Calculated properties

| Compound | Symmetry | System | Method | Remark | Result |
|---|---|---|---|---|---|
| SnO | - | 2D sheet, uniaxially strained by +4.8% along a shortest lattice vector, transverse dimensions unchanged | GGA-PBE | doubtful | direction-averaged hole mass mh (harmonic mean) 3.656 m0 |
| BTaC2 | No. 186 | - | RPBE | - | direction-averaged hole mass mh (harmonic mean) 0.120 m0 |
| SnC7 | P-43m | - | GGA-PBEsol | - | direction-averaged hole mass mh (harmonic mean) 0.371 m0; arithmetic mean of the Voigt and Reuss shear moduli 206.0 GPa; Hill-averaged Young's modulus 497.7 GPa; C11 526.9 GPa; C12 162.4 GPa |
| c-BN | - | - | TASK | - | direction-averaged hole mass mh (harmonic mean) 0.275 m0 |
| SnTlKF6 | No. 156 | - | AM05 | doubtful | direction-averaged hole mass mh (harmonic mean) 2.931 m0 |
| CuNaO | No. 139 | ε_biax = +2% in the (001) plane, all other strains zero | DFT-LDA | - | direction-averaged hole mass mh (harmonic mean) 3.295 m0; strain energy per atom 5.641 meV atom⁻¹; mean in-plane normal stress in the tension-positive convention 3.005 GPa |
| Al2Te3 | No. 9 | - | GGA-PBEsol | doubtful | direction-averaged hole mass mh (harmonic mean) 0.428 m0 |
| HfSi2GeO8 | No. 2 | under 12 GPa pressure | LAK | - | direction-averaged hole mass mh (harmonic mean) 1.568 m0 |
| cassiterite (SnO2) | - | - | revPBE | - | direction-averaged hole mass mh (harmonic mean) 1.481 m0 |
| ZnSiO3 | No. 12 | uniaxially strained by +2% along [010] | GGA-PBE | doubtful | direction-averaged hole mass mh (harmonic mean) 1.918 m0 |
| Ba2SrTi3O9 | Amm2 | - | GGA-PBE | - | direction-averaged hole mass mh (harmonic mean) 1.324 m0 |
| Al2Ga2ScN5 | No. 2 | - | GGA-PBE | - | direction-averaged hole mass mh (harmonic mean) 0.692 m0; energy relative to the ordered C2/m structure -1.497 meV atom⁻¹ |